C15 SrPt$_{2}$, on the lattice of BaPt2; PET-MAD-S 1.6 (machine-learned potential); bulk modulus 91 GPa
ordered Zr$_{0.25}$Ti$_{0.75}$O$_{2}$ [C2/m], at 3 GPa; PET-OMAD-S (machine-learned potential); volume 10.7 Å³/atom
wurtzite silicon carbide, +1.5% biaxial strain in the (0001) plane; DFT (PBEsol); lowest zone-center optical phonon frequency (negative if imaginary) 253.9 cm⁻¹
Si2N2O [Cmc21], +2% uniaxial strain along [100]; DFT (PBE); maximum distance from Si to its first-shell neighbors 1.745 Å; mean strain normal to the load axis -0.466 %